DFT (PBEsol) predicts that the (1 1 10) symmetric tilt grain boundary with tilt axis [11̄0] in C11b MoSi₂ (remark: not checked against measurements) has a grain boundary energy per unit area of 2.220 J m⁻².
DFT (r2SCAN) predicts that the Σ7 (312) twin boundary in B20 CoSi (remark: not checked against measurements) has a grain boundary energy per unit area of 1.259 J m⁻² and an interfacial excess volume per unit area of 0.17 Å.
DFT (PBEsol) predicts that the asymmetric 21.8° grain boundary (1 -5 3)/(1 -17 5) (Σ21) in fcc Cu (remark: not checked against measurements) has a grain boundary energy per unit area of 0.82 J m⁻².
RPBE predicts that the asymmetric 48.2° grain boundary (5 -7 1)/(-1 -1 1) (Σ15) in CsCl-type RuAl (remark: not checked against measurements) has a grain boundary energy per unit area of 1.54 J m⁻².
DFT (r2SCAN) predicts that the Σ5 (310)[001] symmetric tilt grain boundary in bcc W (remark: this method missed its lab check) has a grain boundary energy per unit area of 2.387 J m⁻² and an interfacial excess volume per unit area of 0.31 Å.
DFT (r2SCAN) predicts that the Σ11 (332)[1-10] symmetric tilt grain boundary in rock-salt MgO (remark: not checked against measurements) has a grain boundary energy per unit area of 2.304 J m⁻² and a grain boundary excess volume per unit area of 0.47 Å.
DFT (r2SCAN) gives the Σ9 (221)[1-10] symmetric tilt grain boundary in diamond-cubic C (remark: not checked against measurements) a grain boundary energy per unit area of 1.298 J m⁻² and a grain boundary excess volume per unit area of 0.07 Å.
DFT (r2SCAN) predicts that the Σ79 (11 1 6)[11-2] symmetric tilt grain boundary in bcc Ta (remark: this method missed its lab check) has a grain boundary energy per unit area of 1.592 J m⁻² and an interfacial excess volume per unit area of 0.23 Å.
hybrid DFT (HSE06) gives the diamond-cubic Si Σ3 (110)/(114)[11̄0] ATGB (remark: not checked against measurements; may depend on the cell's size) a grain boundary energy per unit area of 0.464 J m⁻².
RPBE gives a Σ19 [1̄11] symmetric tilt boundary on (532) planes in face-centered cubic Ag (remark: the same calculation in r2SCAN missed its lab check) a grain boundary energy per unit area of 0.435 J m⁻².
DFT (r2SCAN) gives the MoP (426̄1) twin boundary (WC type) (remark: not checked against measurements) a grain boundary energy per unit area of 1.819 J m⁻² and an interfacial excess volume per unit area of 0.30 Å.
DFT (r2SCAN) gives the Σ67 (337)[1-10] symmetric tilt grain boundary in rock-salt HfN (remark: not checked against measurements; may depend on the cell's size) a grain boundary energy per unit area of 1.887 J m⁻² and a grain boundary excess volume per unit area of 0.89 Å.
RPBE predicts that the asymmetric 52.2° grain boundary (3 -4 0)/(2 -11 10) (Σ75) in CsCl-type NiAl (remark: not checked against measurements; may depend on the cell's size) has a grain boundary energy per unit area of 1.08 J m⁻².
DFT (PBEsol) predicts that the asymmetric 52.2° grain boundary (3 -4 0)/(2 -11 10) (Σ75) in fluorite CoSi2 (remark: not checked against measurements) has a grain boundary energy per unit area of 1.29 J m⁻².
DFT (r2SCAN) gives the symmetric tilt boundary on the (303̄7) plane of hcp ruthenium, rotation axis [12̄10] (remark: this method missed its lab check) a grain boundary energy per unit area of 1.579 J m⁻² and an interfacial excess volume per unit area of 0.18 Å.
DFT (PBEsol) predicts that the Σ93 (825)[11-2] symmetric tilt grain boundary in fcc Ir (remark: the same calculation in r2SCAN missed its lab check) has a grain boundary energy per unit area of 2.023 J m⁻².
DFT (r2SCAN) predicts that the Σ19 (116)[1-10] symmetric tilt grain boundary in fcc Al (remark: this method missed its lab check; a lower structure may exist) has a grain boundary energy per unit area of 0.609 J m⁻² and an interfacial excess volume per unit area of 0.31 Å.
DFT (r2SCAN) gives the Σ75 (7-51)[11-2] symmetric tilt grain boundary in CsCl-type IrAl (remark: not checked against measurements) a grain boundary energy per unit area of 1.594 J m⁻² and an interfacial excess volume per unit area of 0.48 Å.
DFT (PBEsol) predicts that the Σ77 (645)[11-2] symmetric tilt grain boundary in CsCl-type RhAl (remark: not checked against measurements) has a grain boundary energy per unit area of 1.692 J m⁻².
RPBE gives the Σ85 (760)[001] symmetric tilt grain boundary in fcc Rh (remark: the same calculation in r2SCAN missed its lab check; a lower structure may exist; may depend on the cell's size) a grain boundary energy per unit area of 0.962 J m⁻².
DFT (r2SCAN) predicts that the (10-16) twin boundary in WC-type TaN (remark: not checked against measurements) has a grain boundary energy per unit area of 2.670 J m⁻² and a grain boundary excess volume per unit area of 0.26 Å.
DFT (r2SCAN) gives the Σ21 (4-21)[11-2] symmetric tilt grain boundary in fluorite NiSi2 (remark: not checked against measurements) a grain boundary energy per unit area of 1.07 J m⁻² and an interfacial excess volume per unit area of 0.26 Å.
RPBE gives Hf (hcp) bicrystal with a (224̄3) symmetric tilt boundary, rotation axis [11̄00] (remark: the same calculation in r2SCAN missed its lab check) a grain boundary energy per unit area of 0.810 J m⁻².
DFT (PBEsol) gives the asymmetric 35.4° grain boundary (1 -4 1)/(-11 -4 5) (Σ27) in fluorite AuAl2 (remark: not checked against measurements) a grain boundary energy per unit area of 0.98 J m⁻².
RPBE predicts that the (305) symmetric tilt grain boundary with tilt axis [010] in C11b WSi₂ (remark: not checked against measurements; a lower structure may exist) has a grain boundary energy per unit area of 1.864 J m⁻².
DFT (r2SCAN) predicts that the 104-degree asymmetric boundary joining the (2 3̄ 5) and (1̄ 0 1̄) faces of two MnP-type NiSi grains (remark: not checked against measurements; may depend on the cell's size) has a grain boundary energy per unit area of 0.93 J m⁻².
RPBE predicts that the Σ53 (6-41)[11-2] symmetric tilt grain boundary in bcc Mo (remark: the same calculation in r2SCAN missed its lab check) has a grain boundary energy per unit area of 1.966 J m⁻².
DFT (PBEsol) gives the boundary of a (415̄2) twin in WC (structure type WC) (remark: not checked against measurements) a grain boundary energy per unit area of 3.917 J m⁻².
RPBE predicts that the Σ35 (513)[11-2] symmetric tilt grain boundary in rock-salt ZrN (remark: not checked against measurements) has a grain boundary energy per unit area of 2.026 J m⁻².
DFT (r2SCAN) gives the (30-31)[1-210] symmetric tilt grain boundary in AlB2-type TiB2 (remark: not checked against measurements) a grain boundary energy per unit area of 2.889 J m⁻² and an interfacial excess volume per unit area of 0.11 Å.